DFT results

Formula; System; Method; Remark; Result
amorphous multicomponent oxide with In, Ga and Zn cations in a mole ratio of 2:1:3; "Zn atom (bonded to 4 O and 1 H; to 5 O without the defect; 1.69 Å from the defect) at interstitial H (charge -1; as H on metal; nearest metals Zn at 1.7 Å, Zn at 1.7 Å, Zn at 2.5 Å, Zn at 2.7 Å and In at 3.0 Å)"; r²SCAN; "such values missed their lab check; a learned potential made the glass; usually not the lowest form at this charge; includes a lasting rearrangement of the glass"; "quadrupole coupling C_Q of ⁶⁷Zn -10.7 MHz; field-gradient asymmetry η 0.47"
3C-silicon carbide; boron–carbon defect pair (B_Si–C_Si), 3C polytype, charge 0, spin 1/2, about Cs symmetry, nucleus: C with 4 Si at 1.88 to 1.89 Å, 2.94 Å from the atom with the most spin, mean of 2 alike; r²SCAN on HSE06 geometries; -; net spin on the atom (in its Voronoi cell) 0.038 electrons